Computed values

crystal, system, theory, remark, longest Rh-C bond length within the adsorbate [Å], C-O bond length within the adsorbate [Å]
Rh(Me-amd)(CO)2 adsorbed on Rh(111) precovered with 11.4 Al per nm², "1.57 nm² cell, Me-amd: N,N'-dimethylacetamidinate", rev-vdW-DF2, "the surface itself rearranges; the layer rearranges into a higher form than its reference, and a lower one may exist; an adsorbed state may be short-lived; it may split as it lands; the layer has a lower arrangement that the search missed; the search may have missed a lower arrangement of the layer", 1.90, 1.16